GaN, pair made of O incorporated on the N sublattice and Mn incorporated on the Ga sublattice, charge 0, spin 5/2, about Cs symmetry, nucleus: Ga with 4 N at 1.91 to 1.97 Å, 3.19 Å from the atom with the most spin, mean of 2 alike
functional: PBEsol on HSE06 geometries
remark: the isotropic part lacks core polarization
isotropic hf interaction constant a of ⁶⁹Ga: 12.9 MHz
b(⁶⁹Ga) (axial hf term, A∥ = a + 2b): 0.74 MHz